At the r2SCAN+rVV10 level, the reaction Zn-O + H2O → Zn-OH + H-O of one molecule with one Zn-O bond in ZnSnO₃ glass (at one 1.99 Å bond picked as typical, with the attacked Zn bonded to 4 O, and the leaving O to 4 Zn at angles of 90°, 109° and 113° to the bond, with the molecule beside it, before it reacts) (remark: a learned potential made the glass; other bonds change too) shows a distance between the attacked Zn and the leaving O of 1.97 Å, a distance between the attacked Zn and the O of the molecule of 3.54 Å, a distance of the transferred hydrogen atom from the molecule's oxygen atom of 1.01 Å and a distance between the leaving O and the transferred H of 2.90 Å.